| compound | case | method | remark | quadrupole coupling C_Q of ¹⁷O [MHz] | field-gradient asymmetry η |
|---|---|---|---|---|---|
| InGaZnO4 (amorphous, low density, 4.75 g/cm³) | O atom (bonded to 2 Ga and 1 Zn at 1.86 to 2.03 Å), quenched sample no. 3, free of defects | r2SCAN meta-GGA | such values missed their lab check; a learned potential made the glass | 5.73 | 0.28 |